Computed values

With HISS, we obtain for the point defect Ru_i in GaN (net spin 1 μB at charge +1 and 0 μB at charge 0, in a metastable form at charge 0) (remark: one charge is never the lowest (negative U); a lower electronic state was found; such values missed their lab check) a luminescence band width at 0 K for capture of a hole by the defect with charge 0 of 0.39 eV.
Calculations on the point defect Mn_La in hexagonal La2O3 (net spin 3 μB at charge +1 and 4 μB at charge 0, in a metastable form at charge +1) with DD-r2SCAN (remark: one charge is never the lowest (negative U); may be a broken-symmetry spin state; such values missed their lab check) yield a luminescence band width at 0 K for capture of an electron by the defect with charge +1 of 0.47 eV.
With HISS, we obtain for a nearest-neighbor Be_Al–V_Al pair in AlN (net spin 1 μB at charge +1 and 0 μB at charge 0, in a metastable form at charge 0) (remark: the same atoms are lower as another defect; such values missed their lab check) a luminescence band width at 0 K for capture of an electron by the defect with charge +1 of 0.61 eV and a luminescence band width at 0 K for capture of a hole by the defect with charge 0 of 0.57 eV.
With DD-r2SCAN, we obtain for the point defect Rh_Si in β-Si3N4 (P63/m) (net spin 1 μB at charge 0 and 2 μB at charge -1) (remark: such values missed their lab check) a luminescence band width at 0 K for capture of an electron by the defect with charge 0 of 0.52 eV and a luminescence band width at 0 K for capture of a hole by the defect with charge -1 of 0.49 eV.
Calculations on Cl on C's site next to a vacancy of C in 4H-SiC (P63mc) (on the hexagonal site of C and the hexagonal site of C, net spin 0 μB at charge +1 and 1 μB at charge 0) with HISS (remark: such values missed their lab check) yield a luminescence band width at 0 K for capture of a hole by the defect with charge 0 of 0.50 eV.
Calculations on Cu on Hf's site in monoclinic HfO2 (P21/c) (net spin 2 μB at charge -1 and 1 μB at charge -2, in a metastable form at charge -1) with HISS (remark: such values missed their lab check) yield a luminescence band width at 0 K for capture of an electron by the defect with charge -1 of 0.57 eV.
Calculations on a nearest-neighbor Hf_Si–V_O pair in low quartz (SiO2) (net spin 0 μB at charge 0 and 1 μB at charge -1) with HISS (remark: the same atoms are lower as another defect; such values missed their lab check) yield a luminescence band width at 0 K for capture of a hole by the defect with charge -1 of 0.61 eV.
With r²SCAN, we obtain for the point defect Ag_Ge in Ge (net spin 2 μB at charge -1 and 1 μB at charge -2) (remark: the spin is unsure; such values missed their lab check) a luminescence band width at 0 K for capture of a hole by the defect with charge -2 of 0.05 eV.
Calculations on interstitial Mo in diamond cubic Si (Fd-3m) (net spin 1 μB at charge +1 and 0 μB at charge 0) with HISS (remark: such values missed their lab check) yield a luminescence band width at 0 K for capture of an electron by the defect with charge +1 of 0.12 eV and a luminescence band width at 0 K for capture of a hole by the defect with charge 0 of 0.12 eV.
Calculations on the point defect V_In in cubic In2O3 (on the In site with 6 O neighbours at a mean 2.19 Å, net spin 1 μB at charge 0 and 0 μB at charge -1) with HISS (remark: one charge is never the lowest (negative U); the host also self-traps holes; such values missed their lab check) yield a luminescence band width at 0 K for capture of a hole by the defect with charge -1 of 0.55 eV.
With DD-r2SCAN, we obtain for a Tc atom occupying a Ga lattice site in monoclinic InGaZnO4 (indium gallium zinc oxide) (P2/m, monoclinic) (with its cations ordered, net spin 2 μB at charge +2 and 3 μB at charge +1) (remark: such values missed their lab check) a luminescence band width at 0 K for capture of a hole by the defect with charge +1 of 0.54 eV.
Calculations on the point defect V_Al in sapphire (Al2O3) (net spin 1 μB at charge -2 and 0 μB at charge -3) with HSE (remark: such values missed their lab check) yield a luminescence band width at 0 K for capture of an electron by the defect with charge -2 of 0.81 eV.
With HSE, we obtain for the point defect V_O in monoclinic ZrO2 (on the O site with 3 Zr neighbours at a mean 2.09 Å, net spin 1 μB at charge +1 and 0 μB at charge 0, in a metastable form at charge 0) (remark: the host also self-traps holes; such values missed their lab check) a luminescence band width at 0 K for capture of a hole by the defect with charge 0 of 0.50 eV.
With HISS, we obtain for the point defect Ga_Hf in ZrHfO4 (Pc) (net spin 1 μB at charge 0 and 0 μB at charge -1) (remark: the same atoms are lower as another defect; such values missed their lab check) a luminescence band width at 0 K for capture of an electron by the defect with charge 0 of 0.57 eV.
Calculations on the point defect Ta_Si in zinc blende SiGe (F-43m) (an ordered alloy, net spin 0 μB at charge +1 and 1 μB at charge 0, in a metastable form at charge +1) with DD-r2SCAN (remark: such values missed their lab check) yield a luminescence band width at 0 K for capture of an electron by the defect with charge +1 of 0.06 eV.
Calculations on a nearest-neighbor V_O–V_O pair in monoclinic Ga2O3 (on the O site with 3 Ga neighbours at a mean 1.91 Å and the O site with 3 Ga neighbours at a mean 1.87 Å, net spin 1 μB at charge +1 and 0 μB at charge 0, in a metastable form at charge 0) with HSE (remark: one charge is never the lowest (negative U); the host also self-traps holes; such values missed their lab check) yield a luminescence band width at 0 K for capture of a hole by the defect with charge 0 of 0.47 eV.